DFT results

1. Zr3Hf2AlC2 (P3m1): DFT-LDA density of states within about 0.2 eV of the Fermi level 0.435 states/eV per atom
2. MgTaRh2 (I4/mmm): HISS density of states within about 0.2 eV of the Fermi level 0.234 states/eV per atom, mean Fermi velocity 7.729 10⁵ m/s